First-principles data

We ran r2SCAN+rVV10 on Co(CO)3(NO) adsorbed on TiN (100), bare (1.16 nm² supercell) (remark: its electronic state is in doubt; the adsorbed molecule has a nearly broken bond) and found that its minimum N(molecule)–Ti(surface) distance is 1.87 Å, its minimum O(molecule)–Ti(surface) distance is 1.91 Å, its minimum Co(molecule)–Ti(surface) distance is 2.92 Å, its max. Δd/d0 of the molecule's Co-N bonds on adsorption is 23 % and its net Bader charge of the adsorbed molecule is -1.91 e.